{"formula": "Br4 Sb4 Se3 Te1", "sg": "P3m1, trigonal", "xc": "r2SCAN meta-GGA", "remark": "doubtful: it includes the strain energy of another functional's geometry", "energy of mixing from SbTeBr and SbSeBr in the P3m1 structure [meV/atom]": 0.844}